First-principles data

Compound	Space group	Case	Method	Remark	Result
Ag2ZnIn2S5	Cm	V on Zn's site, in the growth that favours it most	r2SCAN with HSE06 band edges	further charges may be stable	defect formation energy with EF halfway between the VBM and CBM 0.71 eV
La3NbO7	C2221	(110) slab, terminated by O over O and 2 O, from the bulk band edges	DFT (r2SCAN)	-	ionization potential 6.5 eV
ordered AgTe0.5S1.5	Cc	excess electron self-trapped as a small polaron	DFT (r2SCAN)	-	energy gain upon self-trapping 0.16 eV; trap level below the conduction band edge 0.88 eV; energy cost of the lattice distortion 0.72 eV
EuAuIn4	Cmcm	(001) slab, terminated by a half-occupied layer of EuAuIn over In	DFT (r2SCAN)	-	work function φ 3.6 eV
Pb2ZrTiO6	R3m	interstitial Cu, in the growth that favours it most	r2SCAN with HSE06 band edges	further charges may be stable	formation energy at the VBM for charge state +3 -2.98 eV; formation energy at the VBM for charge state +2 -2.11 eV; formation energy at the VBM for charge state +1 -0.22 eV; formation energy at the VBM for charge state -1 6.93 eV
PtTe	R-3m	-	r2SCAN+rVV10	-	E_form -0.4 eV/atom
hafnium triselenide	P21/m	substitutional N on the Se site (N_Se), site 2e at 0.61 0.25 0.83, in the growth that favours it most	r2SCAN+rVV10 with HSE06 band edges	-	formation energy at the VBM for charge state +1 2.91 eV; formation energy at the VBM for charge state 0 2.82 eV; formation energy at the VBM for charge state -1 3.20 eV
antimony thiophosphate	P-1	native S interstitial (S_i)	r2SCAN+rVV10 with HSE06 band edges	-	ZPL energy for hole capture by the -2 charge state 1.42 eV; E_rel (h⁺ capture at q = -2) 0.67 eV; mean phonon energy ħω for hole capture at q = -2 15 meV; lower bound on the Huang–Rhys factor S for hole capture in charge state -2 43.6; ΔEb (classical, nonradiative hole capture, q = -2) 0.20 eV; peak emission energy Eem for hole capture at charge -2 (if radiative) 0.74 eV
Ca122	I4/mmm	(001) slab, terminated by a half-occupied layer of Ca over As	DFT (r2SCAN)	-	mean of the two principal surface stresses (tension positive) -0.3 N/m
NpS2Cl2	C2/m	-	r2SCAN+rVV10	-	magnitude of the spin contribution to the neptunium magnetic moment in the presence of SOC 2.84 μB
Ag2HgSiS4	Pmn21	(110) slab, terminated by Hg over S	DFT (r2SCAN)	-	specific surface energy 0.2 J/m^2
3C-silicon carbide	F-43m	Ag in an interstitial position (Ag_i), in the growth that favours it most	r2SCAN with HSE06 band edges	further charges may be stable	formation energy at the VBM for charge state +1 8.44 eV; formation energy at the VBM for charge state 0 10.63 eV
Cu2HgSiTe2Se2	Fmm2	(010) surface, ending in half a plane of Cu over Te	r2SCAN+rVV10	-	specific surface energy 0.6 J/m^2
hafnium oxide	Pca21	Ti–F defect pair (Ti_Hf–F_O)	DFT (r2SCAN)	-	lowest energy found at a separation of 4.8 Å relative to the nearest-neighbor pair (charge state +1) 0.18 eV; lowest energy found at a separation of 4.94 Å relative to the nearest-neighbor pair (charge state +1) 0.14 eV
BiOSe	I4/mmm	(103) surface, ending in half a plane of Bi over OSe	DFT (r2SCAN)	-	work function φ 5.1 eV
Hf5CN4	R-3m	(10-110) surface, ending in Hf5CN4 over Hf5CN4	DFT (r2SCAN)	-	Δz of surface N (positive away from the slab center) 0.04 Å; Δz of surface C (positive away from the slab center) 0.08 Å